First-principles data

With AM05, we obtain for Ag6SnSb in Pmm2 (remark: doubtful: it includes the strain energy of another functional's geometry) an alloy formation enthalpy from the Pmmn parent compounds Ag3Sn and Ag3Sb of -0.412 meV/atom.